Task: estimate the DFT-r2SCAN result for hexagonal Y3Mg3IrCu2 (space group #189).
Answer: states at the Fermi level 0.90 per eV per atom

Task: estimate the DFT-r2SCAN result for rhombohedral Ag8OF6 (space group #148).
Answer: states at the Fermi level 0.074 per eV per atom

Q: What does DFT-r2SCAN give for YPd3Zn9 (space group C2/m)?
A: The states at the Fermi level is 0.36 per eV per atom.

Task: estimate the DFT-r2SCAN result for hexagonal Ba4Zn3Ga5 (space group #187).
Answer: states at the Fermi level 0.53 per eV per atom